{"compound": "rhombohedral ordered In0.5Al1.5O3", "space_group": "R-3", "method": "PET-MAD-S 1.6 (machine-learned potential)", "remark": "without LO-TO splitting", "maximum zone-center phonon frequency (no LO-TO splitting) [cm^-1]": 738}
{"compound": "Al3As2Sb", "space_group": "I-4m2", "system": "-4.5% biaxial strain in the (001) plane", "method": "WC", "calculated E_gap [eV]": 0.63}
{"compound": "orthorhombic Ga2InN2As", "space_group": "Imm2", "system": "(001)-plane biaxial strain: +1.5%, cell clamped out of plane", "method": "r²SCAN", "remark": "without LO-TO splitting", "maximum zone-center phonon frequency (no LO-TO splitting) [cm^-1]": 520}
{"compound": "orthorhombic Sn2Ni3Cu3", "space_group": "Fmmm", "method": "MS2", "remark": "doubtful: it includes the strain energy of another functional's geometry", "ΔE_mix vs. Pm-3m Ni3Sn and Pm-3m Cu3Sn [meV atom⁻¹]": -2.115}